Simulation summary

Calculations on orthorhombic (NH4)2FeCl5·H2O (space group Pnma) with HSE yield a sizes of the largest moments within atomic spheres (Fe) of 4.00 μB and a sizes of the largest moments within atomic spheres (Cl) of 0.14 μB. In the lab, (NH4)2FeCl5(H2O) (P21/c) shows an ordered moment of 3.8 μB (single crystal, for Fe, 2 K, incommensurate cycloidal structure, zero field, neutron diffraction).